{"formula": "film of Al(100) on CdZnTe2(001) [zincblende (100)]", "xc": "r2SCAN+rVV10", "shortest distance across [Å]": 2.61, "interface dipole [eV]": -0.164}
{"formula": "film of Au(111) on CaGa4O7(110)", "xc": "r2SCAN+rVV10", "shortest distance across [Å]": 2.21, "interface dipole [eV]": -0.0219}
{"formula": "film of HfSiS(001) on BeSe(110)", "xc": "r2SCAN+rVV10", "shortest distance across [Å]": 2.15, "interface dipole [eV]": -0.215}
{"formula": "P63/mmc Ti(0001) on F-43m CdSe(110)", "xc": "r2SCAN+rVV10", "shortest distance across [Å]": 2.49, "interface dipole [eV]": 0.350}
{"formula": "film of α-W(110) on ScPO4(110)", "xc": "r2SCAN+rVV10", "shortest distance across [Å]": 2.13, "interface dipole [eV]": 0.651}
{"formula": "film of tetragonal BaTiO3(100) on CuInSe2(110), lattice match 2", "xc": "r2SCAN+rVV10", "shortest distance across [Å]": 2.11}
{"formula": "film of NdSe(100) on Ca2Si(100)", "xc": "r2SCAN+rVV10", "shortest distance across [Å]": 2.77, "interface dipole [eV]": 0.536}
{"formula": "Pm-3m ScRh3(111) on Fm-3m CaS(100), fit 2", "xc": "r2SCAN+rVV10", "shortest distance across [Å]": 2.47, "interface dipole [eV]": 1.79}
{"formula": "film of HfGe2(001) on SrO(100), lattice match 2", "xc": "r2SCAN+rVV10", "shortest distance across [Å]": 1.96, "interface dipole [eV]": 3.60}
{"formula": "film of YP(100) on CaS(100), lattice match 2", "xc": "r2SCAN+rVV10", "shortest distance across [Å]": 3.03, "interface dipole [eV]": 0.408}
{"formula": "Fm-3m Ir(100) on Pnma Sb2S3(100)", "xc": "r2SCAN+rVV10", "shortest distance across [Å]": 2.25, "interface dipole [eV]": 0.753}
{"formula": "R-3m Sb(0001) on P63/m Si3N4(10-10)", "xc": "r2SCAN+rVV10", "shortest distance across [Å]": 2.11, "interface dipole [eV]": -0.935}
{"formula": "Fd-3m HfMo2(110) on Pnma YAlO3(001)", "xc": "r2SCAN+rVV10", "shortest distance across [Å]": 2.01, "interface dipole [eV]": 0.700}
{"formula": "Pm-3m LaCd(100) on P63/m Si3N4(10-10)", "xc": "r2SCAN+rVV10", "shortest distance across [Å]": 2.38, "interface dipole [eV]": -2.37}
{"formula": "film of Li(100) on CaO(100), lattice match 2", "xc": "r2SCAN+rVV10", "shortest distance across [Å]": 1.92, "interface dipole [eV]": 2.00}
{"formula": "film of Al(110) on SiGe(110), lattice match 2", "xc": "r2SCAN+rVV10", "shortest distance across [Å]": 2.49, "interface dipole [eV]": -0.862}
{"formula": "film of MgCl2(0001) on cubic C(110)", "xc": "r2SCAN+rVV10", "shortest distance across [Å]": 3.34}
{"formula": "Fm-3m Au(111) on R-3 CrBr3(0001)", "xc": "r2SCAN+rVV10", "shortest distance across [Å]": 3.05, "interface dipole [eV]": 0.0607}
{"formula": "film of ZrN(100) on BaS(100)", "xc": "r2SCAN+rVV10", "shortest distance across [Å]": 2.82, "interface dipole [eV]": 0.234}
{"formula": "Cmcm SrSn(010) on P63mc AlN(10-10)", "xc": "r2SCAN+rVV10", "shortest distance across [Å]": 2.43, "interface dipole [eV]": -1.52}
{"formula": "Fm-3m PtIn2(111) on P63/m Si3N4(0001)", "xc": "r2SCAN+rVV10", "shortest distance across [Å]": 2.06, "interface dipole [eV]": -1.87}
{"formula": "F-43m ScPtSb(110) on F-43m SiC(100), fit 2", "xc": "r2SCAN+rVV10", "shortest distance across [Å]": 2.05}
{"formula": "film of Al(100) on Ba2SnO4(001)", "xc": "r2SCAN+rVV10", "shortest distance across [Å]": 1.80, "interface dipole [eV]": 2.93}
{"formula": "film of Co2FeSi(100) on monoclinic Al2O3(100)", "xc": "r2SCAN+rVV10", "shortest distance across [Å]": 2.05, "interface dipole [eV]": 1.05}